lanthanum manganese iron oxide La2MnFeO6 (No. 123)
functional: DFT-PBE
ΔE_f: -2.50 eV atom⁻¹

cesium tin lead iodide Cs2SnPbI6 (No. 83)
functional: DFT-PBEsol
ΔE_f: -1.16 eV atom⁻¹

HfPtS2Se2 (No. 10)
functional: rev-vdW-DF2
remark: doubtful: it includes the strain energy of another functional's geometry
ΔE_f: -0.91 eV atom⁻¹

niobium tungsten titanium sulfide NbWTiS6, two-dimensional structure
functional: PET-OMAD-S (machine-learned potential)
ΔE_f: -1.05 eV atom⁻¹

SrLa (Cmmm)
functional: MS2
remark: doubtful: it includes the strain energy of another functional's geometry
ΔE_f: 0.21 eV atom⁻¹

lithium vanadium niobium oxide Li2VNbO6 (No. 148)
functional: DFT-PBEsol
remark: doubtful: it includes the strain energy of another functional's geometry
ΔE_f: -2.47 eV atom⁻¹

MoSiAs (P4/nmm)
functional: AM05
ΔE_f: -0.33 eV atom⁻¹

potassium bismuth niobium oxide KBiNb2O6 (No. 225)
functional: DFT-PBE
ΔE_f: -2.09 eV atom⁻¹